DFT results

- ordered InSb0.5P0.5 [I-42d, no. 122], free holes: r2SCAN+SOC (remark: The undoped crystal's own electrons and holes change the coefficient by 10 μV/K or more up to 10¹⁸ per cm³ at 600 K and up to 10¹⁹ at 900 K, and the second set's often at heavier doping and lower temperature too. Those values, of which some even have their sign reversed, hang on the gap, and on giving electrons and holes the same relaxation time. r2SCAN usually makes a gap too narrow. HSE06 gives these bands a gap of 0.69 eV) largest ratio of power factor to scattering time at 300 K 6.1 ×10¹⁰ W/(m K² s), largest ratio of power factor to scattering time at 600 K 23 ×10¹⁰ W/(m K² s), largest ratio of power factor to scattering time at 900 K 46 ×10¹⁰ W/(m K² s)
- Mg2 P2 Zn1 [P3m1, no. 156]: DFT-r2SCAN E_form -0.6 eV per atom
- Ba2YF7 [P21/c]: DFT-r2SCAN (remark: without LO-TO splitting) top zone-centre optical mode 441 cm^-1
- Ag1 La1 Se1 Sr1 Te2 [Cmcm, no. 63]: r2SCAN+rVV10 √⟨u_a²⟩ of La at 298 K 0.088 Å, u_rms(La) along b at 298 K 0.107 Å, rms displacement of La along c at 298 K 0.094 Å, √⟨u_a²⟩ of Te at 298 K 0.101 Å, u_rms(Te) along b at 298 K 0.099 Å, rms displacement of Te along c at 298 K 0.111 Å
- perovskite HoCrO3: DFT-HSE06 optical permittivity ε_opt 4.60, RI 2.15, optical birefringence 0.037, R (below Eg) 0.133, electronic polarizability 7.05 Å³ per formula unit
- Cr1 La1 O6 Pt1 [P-31c, no. 163]: r2SCAN and HSE06 highest infrared-active longitudinal optical mode frequency 681 cm^-1
- Cu1 Dy2 O14 S2 Te2 [P-1, no. 2]: DFT-r2SCAN √⟨u_a²⟩ of O at 298 K 0.104 Å, u_rms(O) along b at 298 K 0.104 Å, rms displacement of O along c at 298 K 0.103 Å
- graphite (C) [P63/mmc], at 600 K: r2SCAN+rVV10 a-axis lattice thermal conductivity 610 W m-1 K-1, κL,b 610 W m-1 K-1, κ_lat (c axis) 4.3 W m-1 K-1